Calculated properties

an O vacancy near the interface of nitrided SiO2 on the polar faces of 4H-SiC, 3.0 Å into the amorphous SiO2 from interface 1, the Si face, (0001), of 4H-SiC against nitrided SiO2, at a site bonded to 2 Si
functional: HISS
remark: one site in one model; shallow levels aren't counted; a lower state of another sort isn't counted
stable charge with the Fermi level at the VBM of 4H-SiC: 2 e
stable charge with the Fermi level at the CBM of 4H-SiC: 0.00 e